1T-HfS2, Mo_{i} defect
functional: r2SCAN+rVV10
remark: this charge state isn't settled
Bader charge of the Mo atom in charge state +3: 1.47 e
Bader charge of the Mo atom in charge state +2: 1.26 e
Bader charge of the Mo atom in charge state 0: 0.96 e

anatase TiO2, Mo_{i} defect
functional: r²SCAN
remark: this charge state isn't settled
Bader charge of the Mo atom in charge state +4: 2.25 e
Bader charge of the Mo atom in charge state +2: 1.79 e